First-principles data

| crystal | space group | case | functional | remark | result |
|---|---|---|---|---|---|
| tantalum disilicide | P6_222 | fluorine trapped by the silicon vacancy | PBEsol on rescaled r2SCAN geometries | not checked against measurements | log10 of the vacancy concentration per host atom required to trap 50% of the F at 100 °C -38.1; log10 of the vacancy concentration per host atom required to trap 50% of the F at 400 °C -21.2; log10 of the vacancy concentration per host atom required to trap 50% of the F at 800 °C -13.4 |
| C2 adsorbed on Mo(321) | - | - | r2SCAN+rVV10//rev-vdW-DF2 | the same calculation in rev-vdW-DF2 missed its lab check | energy of formation from CH4(g) and H2(g) 1.85 eV |